Compound; Case; Method; Remark; Result
the Σ43 (335)[1-10] symmetric tilt grain boundary in rock-salt HfN; -; r²SCAN + Landauer transport; "this method missed its lab check on pure metals' clean boundaries; may not be converged"; "specific resistance 2.57 fΩ m²; average electron reflection coefficient 75.0 %; Landauer G/A 0.2918 ×10¹⁵ S/m²"
the Si-terminated fluorite CoSi2(111) / 7 atomic planes of N-terminated rock-salt TaN(111) / Si-terminated fluorite CoSi2(111) junction; listed from the bottom up, matched at 9:13:9 surface cells, strained by up to 0.4%, each crystal's close-packed rows turned from the last one's by 14° then 14°, the two leads aligned; PBEsol + Landauer transport; "the same calculation in r2SCAN missed its lab check on sharp joins of pure metals; an idealized interface; may not be converged"; "specific resistance 7.31 fΩ m²; average electron reflection coefficient 86.0 %; Landauer G/A 0.1176 ×10¹⁵ S/m²"
the bcc Mo(110) / D022 Al3Ta(112) junction; listed from the bottom up, matched at 12:3 surface cells, strained by up to 1%, close-packed rows parallel; LAK + Landauer transport; "the same calculation in r2SCAN missed its lab check on sharp joins of pure metals; an idealized interface; sensitive to the cell, as the crystal has few channels"; "specific resistance 6.79 fΩ m²; average electron reflection coefficient, incident from the bottom Mo 91.6 %; mean interface reflection probability for electrons from the upper Al3Ta 34.8 %; Landauer G/A 0.09314 ×10¹⁵ S/m²"
asymmetric 90.0° tilt grain boundary about [110], (-1 1 0)/(0 0 -1) in bcc Mo; -; LAK + Landauer transport; the same calculation in r2SCAN missed its lab check; "specific resistance 1.29 fΩ m²; average probability that an electron coming from the (-1 1 0) grain is reflected 58.1 %; average probability that an electron coming from the (0 0 -1) grain is reflected 61.4 %; Landauer G/A 0.4639 ×10¹⁵ S/m²"
(21-32) twin boundary in WC-type WC; -; r²SCAN + Landauer transport; this method missed its lab check on pure metals' clean boundaries; "specific resistance 8.32 fΩ m²; average electron reflection coefficient 69.5 %; Landauer G/A 0.08359 ×10¹⁵ S/m²"
the (10-13)[1-210] symmetric tilt grain boundary in hcp Re; -; PBEsol + SOC + Landauer transport; the same calculation in r2SCAN missed its lab check; "specific resistance 0.823 fΩ m²; average electron reflection coefficient 45.3 %; Landauer G/A 0.5506 ×10¹⁵ S/m²"
24.7°/[110] asymmetric tilt boundary joining the (-6 6 5) plane of one grain to the (-7 7 1) plane of the other in CsCl-type RuAl; -; r²SCAN + Landauer transport; this method missed its lab check on pure metals' clean boundaries; "specific resistance 1.14 fΩ m²; average probability that an electron coming from the (-6 6 5) grain is reflected 61.4 %; average probability that an electron coming from the (-7 7 1) grain is reflected 60.9 %; Landauer G/A 0.5353 ×10¹⁵ S/m²"
Cu (fcc)/WSi2 (C11b) interface in the (111)/(110) orientation; listed bottom to top, 3:1 surface-cell match, strain ≤ 1.9%, close-packed rows parallel; PBEsol + Landauer transport; "the same calculation in r2SCAN missed its lab check on sharp joins of pure metals; an idealized interface; sensitive to the cell, as the crystal has few channels"; "specific resistance 10.9 fΩ m²; average electron reflection coefficient, incident from the bottom Cu 93.9 %; mean interface reflection probability for electrons from the upper WSi2 53.0 %; Landauer G/A 0.06750 ×10¹⁵ S/m²"
the fcc Cu(111) / 4 atomic planes of rock-salt HfN(001) / fcc Cu(111) junction; listed from the bottom up, matched at 15:8:15 surface cells, strained by up to 1.8%, close-packed rows parallel, the two leads aligned; LAK + Landauer transport; "the same calculation in r2SCAN missed its lab check on sharp joins of pure metals; an idealized interface"; "specific resistance 3.44 fΩ m²; average electron reflection coefficient 79.4 %; Landauer G/A 0.2310 ×10¹⁵ S/m²"
Ir substituting for Al at the asymmetric 52.2° grain boundary (3 -4 0)/(2 -11 10) (Σ75) in CsCl-type IrAl; lowest arrangement found, 2.98 antisite atoms per nm²; PBEsol + SOC + Landauer transport; "the same calculation in r2SCAN missed its lab check on pure metals' clean boundaries; may not be converged"; "specific resistance 8.80 fΩ m²; average probability that an electron coming from the (3 -4 0) grain is reflected 72.8 %; average probability that an electron coming from the (2 -11 10) grain is reflected 73.1 %; Landauer G/A 0.08289 ×10¹⁵ S/m²"
Σ33 (714)[11-2] symmetric tilt grain boundary in fcc Ir; -; PBEsol + Landauer transport; the same calculation in r2SCAN missed its lab check; "specific resistance 0.535 fΩ m²; average electron reflection coefficient 52.4 %; Landauer G/A 0.9786 ×10¹⁵ S/m²"
Σ9 (114)[1-10] symmetric tilt grain boundary in L12 Al3Sc; -; r²SCAN + Landauer transport; "this method missed its lab check on pure metals' clean boundaries; may not be converged"; "specific resistance 1.67 fΩ m²; average electron reflection coefficient 49.1 %; Landauer G/A 0.2938 ×10¹⁵ S/m²"
metal-to-metal interface of fcc Rh(111) with an interfacial Cl dose of 3.6 × 10¹⁴ at/cm²; stack given from the bottom upwards, close-packed rows parallel, two leads in alignment; PBEsol + Landauer transport; "the same calculation in r2SCAN missed its lab check on sharp joins of pure metals; an idealized interface"; "specific resistance 0.247 fΩ m²; average electron reflection coefficient 34.9 %; Landauer G/A 1.411 ×10¹⁵ S/m²"
the hcp Ru(0001) / 3.5 C atoms per nm² / hcp Ru(0001) junction; listed from the bottom up, close-packed rows parallel; r²SCAN + Landauer transport; "this method missed its lab check on sharp joins of pure metals; an idealized interface"; "specific resistance 0.407 fΩ m²; average electron reflection coefficient 40.9 %; Landauer G/A 1.004 ×10¹⁵ S/m²"
bcc Mo(110) / C11b Re2Al(103) junction; listed bottom to top, 6:2 surface-cell match, strain ≤ 2.8%, close-packed rows parallel; LAK + Landauer transport; "the same calculation in r2SCAN missed its lab check on sharp joins of pure metals; an idealized interface"; "specific resistance 1.89 fΩ m²; average electron reflection coefficient, incident from the bottom Mo 72.8 %; mean interface reflection probability for electrons from the upper Re2Al 46.4 %; Landauer G/A 0.3156 ×10¹⁵ S/m²"
Co substituting for Si at the asymmetric 61.9° grain boundary (1 -5 5)/(-7 -1 1) (Σ17) in fluorite CoSi2; lowest arrangement found, 3.96 antisite atoms per nm²; PBEsol + Landauer transport; "the same calculation in r2SCAN missed its lab check on pure metals' clean boundaries; may depend on the cell's size; without spin, though a magnetic state lies lower; may not be converged"; "specific resistance 3.11 fΩ m²; average probability that an electron coming from the (1 -5 5) grain is reflected 71.5 %; average probability that an electron coming from the (-7 -1 1) grain is reflected 71.3 %; Landauer G/A 0.2295 ×10¹⁵ S/m²"
the fcc Cu(111) / L12 Al3Li(111) junction; listed from the bottom up, matched at 19:4 surface cells, strained by up to 1.3%, each crystal's close-packed rows turned from the last one's by 23°; PBEsol + Landauer transport; "the same calculation in r2SCAN missed its lab check on sharp joins of pure metals; an idealized interface; a layer is distorted or partly rebuilt"; "specific resistance 0.447 fΩ m²; average electron reflection coefficient, incident from the bottom Cu 36.4 %; mean interface reflection probability for electrons from the upper Al3Li 26.3 %; Landauer G/A 0.7013 ×10¹⁵ S/m²"
the MnP-type NiSi(010) / 4 atomic planes of hcp Ti(0001) / bcc W(110) junction; listed from the bottom up, matched at 3:12:13 surface cells, strained by up to 2.9%, each crystal's close-packed rows turned from the last one's by 13° then 0°; PBEsol + Landauer transport; "the same calculation in r2SCAN missed its lab check on sharp joins of pure metals; an idealized interface; its magnetic state is unsure"; "specific resistance 4.27 fΩ m²; average reflection probability for electrons incident from the lower NiSi 70.7 %; R̄ (incident from top W) 81.0 %; Landauer G/A 0.1778 ×10¹⁵ S/m²"
Al-terminated θ-CuAl2(110) / 4 atomic planes of hcp Ti(0001) / Al-terminated θ-CuAl2(110) junction; bottom-up, matched 1:3:1 in-plane cells, ≤ 3.7% lattice strain, aligned close-packed directions; LDA + Landauer transport; "the same calculation in r2SCAN missed its lab check on sharp joins of pure metals; an idealized interface; its magnetic state is unsure"; "specific resistance 3.47 fΩ m²; average electron reflection coefficient 76.5 %; Landauer G/A 0.2203 ×10¹⁵ S/m²"
bcc W(110)/melt-quenched TiN/bcc W(110) junction with a TiN thickness of about 10 Å; arithmetic mean of 3 small samples, bottom-up order, close-packed directions of the two crystals parallel; r²SCAN + Landauer transport; "this method missed its lab check on sharp joins of pure metals; a learned potential made the glass; the film is partly ordered"; specific resistance 4.56 fΩ m²
O at 7 atoms per nm² sandwiched by MnP-type NiSi(010) on either side; stacking from bottom to top, close-packed rows parallel; r²SCAN + Landauer transport; "this method missed its lab check on sharp joins of pure metals; an idealized interface"; "specific resistance 2.79 fΩ m²; average electron reflection coefficient 60.9 %; Landauer G/A 0.2180 ×10¹⁵ S/m²"
Σ31 (651)[-111] symmetric tilt grain boundary in CsCl-type RhAl; -; r²SCAN + Landauer transport; this method missed its lab check on pure metals' clean boundaries; "specific resistance 2.81 fΩ m²; average electron reflection coefficient 54.0 %; Landauer G/A 0.1921 ×10¹⁵ S/m²"
the (22-45)[1-100] symmetric tilt grain boundary in hcp Hf; -; LAK + Landauer transport; "the same calculation in r2SCAN missed its lab check; may depend on the cell's size"; "specific resistance 3.63 fΩ m²; average electron reflection coefficient 65.5 %; Landauer G/A 0.1805 ×10¹⁵ S/m²"
bcc W(110)/bcc Mo(110) (2 ML)/bcc W(110) trilayer; bottom-up, ≤ 0.4% lattice strain, aligned close-packed directions; PBEsol + SOC + Landauer transport; "the same calculation in r2SCAN missed its lab check on sharp joins of pure metals; an idealized interface"; "specific resistance 0.274 fΩ m²; average electron reflection coefficient 17.0 %; Landauer G/A 0.6181 ×10¹⁵ S/m²"
the asymmetric 35.4° grain boundary (1 -4 1)/(-11 -4 5) (Σ27) in bcc Nb; -; PBEsol + Landauer transport; "the same calculation in r2SCAN missed its lab check; may depend on the cell's size; a form of nearly equal energy has another resistance; may not be converged"; "specific resistance 0.667 fΩ m²; average probability that an electron coming from the (1 -4 1) grain is reflected 56.4 %; average probability that an electron coming from the (-11 -4 5) grain is reflected 55.9 %; Landauer G/A 0.8417 ×10¹⁵ S/m²"
fcc-Cu(111)/bcc-W(110)/fcc-Cu(111) double interface enclosing 2 atomic planes of W; written from the bottom layer up, lattice-matched with 9:7:9 surface cells, strains up to 1.7%, close-packed rows misoriented by 7° at the lower interface and 7° at the upper, upper lead in the same crystal orientation as the lower; r²SCAN + Landauer transport; "this method missed its lab check on sharp joins of pure metals; an idealized interface"; "specific resistance 0.757 fΩ m²; average electron reflection coefficient 45.8 %; Landauer G/A 0.6044 ×10¹⁵ S/m²"
Σ17 (223)[1-10] symmetric tilt grain boundary in rock-salt ZrN; -; PBEsol + Landauer transport; the same calculation in r2SCAN missed its lab check on pure metals' clean boundaries; "specific resistance 2.61 fΩ m²; average electron reflection coefficient 75.1 %; Landauer G/A 0.2883 ×10¹⁵ S/m²"
bcc Mo(110) / D022 Al3Nb(112) junction; listed bottom to top, 12:3 surface-cell match, strain ≤ 0.7%, close-packed rows parallel; r²SCAN + Landauer transport; "this method missed its lab check on sharp joins of pure metals; an idealized interface; sensitive to the cell, as the crystal has few channels"; "specific resistance 9.27 fΩ m²; average electron reflection coefficient, incident from the bottom Mo 94.2 %; mean interface reflection probability for electrons from the upper Al3Nb 32.1 %; Landauer G/A 0.06816 ×10¹⁵ S/m²"
the Σ59 (3 3 10)[1-10] symmetric tilt grain boundary in bcc Ta; -; PBEsol + SOC + Landauer transport; "the same calculation in r2SCAN missed its lab check; may include another fault beside the boundary; may depend on the cell's size"; "specific resistance 0.952 fΩ m²; average electron reflection coefficient 63.0 %; Landauer G/A 0.6613 ×10¹⁵ S/m²"
Σ97 (978)[11-2] symmetric tilt grain boundary in bcc W; -; r²SCAN + Landauer transport; "this method missed its lab check; may not be converged"; "specific resistance 1.43 fΩ m²; average electron reflection coefficient 54.7 %; Landauer G/A 0.3823 ×10¹⁵ S/m²"
Cu substituting for Al at the asymmetric 31° grain boundary (-5 -3 4)/(-3 2 1) in θ-CuAl2; lowest-energy configuration found, 1.81 antisites/nm²; PBEsol + Landauer transport; the same calculation in r2SCAN missed its lab check on pure metals' clean boundaries; "specific resistance 0.985 fΩ m²; average probability that an electron coming from the (-5 -3 4) grain is reflected 49.9 %; average probability that an electron coming from the (-3 2 1) grain is reflected 48.3 %; Landauer G/A 0.4985 ×10¹⁵ S/m²"
the C11b MoSi2(110) / 2.8 Cl atoms per nm² / C11b MoSi2(110) junction; listed from the bottom up, close-packed rows parallel; PBEsol + Landauer transport; "the same calculation in r2SCAN missed its lab check on sharp joins of pure metals; an idealized interface; sensitive to the cell, as the crystal has few channels"; "specific resistance 10.8 fΩ m²; average electron reflection coefficient 56.7 %; Landauer G/A 0.05247 ×10¹⁵ S/m²"